Calculated properties

Calculations on monoclinic AgAl8Gd2Ge4Pt (space group No. 12) with PBEsol yield a mean distance from the Ag site to its 8 nearest neighbours of 2.577 Å.